DFT results

The point defect Li_{Zn} in ordered ZnSe0.25S0.75 (P-43m) (alloy with ordered site occupancies) was studied in DD-RSH-CAM (remark: a lower state may be missing; this method missed its lab check), where its ε(+/-) − Ev equals 0.52 eV and its Ec − ε(+/-) equals 3.19 eV.
Within DD-PBE0, H interstitial in 1:1:1 (In:Sn:Zn) amorphous In-Sn-Zn oxide (mean of the values at the individual sites) (remark: a learned potential made the glass; leaves out levels buried in the valence band, so may be too shallow) is found to have an occupied KS level of H measured from the conduction-band minimum, q = -1 of -2.36 eV.
Within HSE06 on r2SCAN geometries, a Ga atom (bonded to 4 O and 1 H; to 4 O without the defect; 2.11 Å from the defect) at interstitial H (charge -1; as H on metal; nearest metals Ga at 1.6 Å, Ga at 2.1 Å, In at 2.9 Å, Ga at 3.0 Å and Ga at 3.0 Å) in amorphous InGaO_x (In/Ga = 1/5) (remark: such values missed their lab check; a learned potential made the glass; usually not the lowest form at this charge) is found to have a ⁷¹Ga NMR quadrupolar coupling parameter C_Q of -13.0 MHz.
CC(O)CCO* dissociation into CC(C)O* and CO* on Ir(100) was studied in optB88-vdW//rev-vdW-DF2 (remark: not checked against measurements), where its energy of reaction with all species adsorbed separately equals -0.77 eV.